Computed values

Compound & Space group & System & Method & Remark & Result \\
\hline
Nb4SiCN2 & Pmm2 & - & PBEsol & without LO-TO splitting & highest phonon wavenumber at q = 0 (without LO–TO splitting) 576 cm⁻¹ \\
Pt3Au2Cu & P-3m1 & -1.5% uniaxial strain along [1-100], other dimensions held & PBEsol & - & lowest optical-branch frequency at the BZ center (negative for an imaginary mode) 30.12 cm⁻¹ \\
NiZnAs & F-43m & - & MACE-MPA-0 (machine-learned potential) & - & isotropic aggregate V$_{P}$ 4.563 km s⁻¹; aggregate shear-wave velocity V$_{S}$ 2.028 km s⁻¹; Debye temperature (elastic) 273.2 K \\
Hf3TaN4 & P-6m2 & - & LDA (VWN) & - & density of states N(E) averaged over approximately E$_{F}$ ± 0.2 eV 0.343 states/eV per atom \\